{"compound": "tetragonal Ti3Ge3Sb2As", "space_group": "P4/nmm, tetragonal", "method": "r2SCAN", "mean atomic volume [Å3/atom]": 18}
{"compound": "GaAlS3", "space_group": "Cc", "method": "r2SCAN+rVV10", "mean atomic volume [Å3/atom]": 21}
{"compound": "cubic La3GaN", "space_group": "Pm-3m, cubic", "method": "r2SCAN+rVV10", "mean atomic volume [Å3/atom]": 26}
{"compound": "Cs2SnWN4", "space_group": "I-4", "method": "r2SCAN+rVV10", "mean atomic volume [Å3/atom]": 21}
{"compound": "triclinic Bi2Hf24Zr11Ge11O96", "space_group": "P1, triclinic", "method": "r2SCAN", "mean atomic volume [Å3/atom]": 11}
{"compound": "orthorhombic SrPt5Ge2", "space_group": "Immm, orthorhombic", "method": "r2SCAN", "mean atomic volume [Å3/atom]": 18}
{"compound": "orthorhombic ordered Cs0.5Rb0.5BaHfTaO6", "space_group": "Cmcm, orthorhombic", "method": "r2SCAN", "mean atomic volume [Å3/atom]": 15}
{"compound": "Mg3HfBe2B26", "space_group": "P-1", "method": "r2SCAN+rVV10", "mean atomic volume [Å3/atom]": 8}